Computed values

With MACE-MPA-0+D3(BJ) (machine-learned potential), we obtain for molybdenum-site antimony in MoSTe (P6$_3$mc) (1 in 8) a substitution energy of 3.03 eV.
With PBE, we obtain for cesium-site strontium in ordered Cs$_{0.5}$K$_{0.5}$F (P4/mmm) (1 in 8) a substitution energy of -0.40 eV.
Calculations on tellurium-site bromine in Zr$_6$FeTe$_2$ (P31m) (1 in 6) with rev-vdW-DF2 (remark: doubtful: it includes the strain energy of another functional's geometry) yield a substitution energy of 1.07 eV.
Calculations on Cd substituting for Cu (next to 8 Al and 3 Co) in CoNiCu2Al6 (P3m1) (1 in 6) with r2SCAN+SOC (remark: doubtful: it includes the strain energy of another functional's geometry) yield a substitution energy of 1.49 eV.
Calculations on selenium-site bromine (site 2 of 4) in Cd$_3$Hg$_3$S$_2$Se$_4$ (P3m1) (1 in 12) with r2SCAN yield a substitution energy of -0.07 eV.
Calculations on silicon-site indium in tetragonal WSi$_2$ (1 in 18) with LDA (remark: doubtful: it includes the strain energy of another functional's geometry) yield a substitution energy of 2.39 eV.
Calculations on magnesium-site gallium (site 2 of 2) in Mg$_2$GeSiO$_6$ (R3) (1 in 8) with PBEsol yield a substitution energy of 4.74 eV.
With PBEsol, we obtain for Sb substituting for Ge (4-fold site) in Sn3Ge3N8 (Imm2) (1 in 6) (remark: doubtful) a substitution energy of 1.32 eV.
With LDA, we obtain for indium-site cadmium (site 1 of 5) in In$_5$GaP$_6$ (Pm) (1 in 10) a substitution energy of 0.94 eV.
With SevenNet-l3i5 (machine-learned potential), we obtain for germanium-site arsenic in ordered Sn$_{0.25}$Si$_{0.25}$Ge$_{0.5}$ (I-42d) (1 in 16) a substitution energy of 0.17 eV.
With PBE, we obtain for Sn substituting for Ge in WGeSi (I4mm) (1 in 9) a substitution energy of 1.17 eV.
Calculations on Ga substituting for Si in 3C-SiC (F-43m) (1 in 27) with PBEsol yield a substitution energy of 2.63 eV.
Calculations on arsenic-site phosphorus in InAlAsSb (R3m) (1 in 7) with PBE (remark: doubtful: it includes the strain energy of another functional's geometry) yield a substitution energy of 0.05 eV.
Calculations on a substitutional phosphorus atom in Ge (P-3m1) (1 in 36) with PBEsol yield a substitution energy of 0.33 eV.
Calculations on niobium-site vanadium in NbWS$_3$Se (P3m1) (1 in 4) with PBE+D3(BJ) yield a substitution energy of 0.38 eV.
Calculations on scandium-site titanium in B2 ScAg (1 in 16) with MACE-MPA-0 (machine-learned potential) yield a substitution energy of 0.97 eV.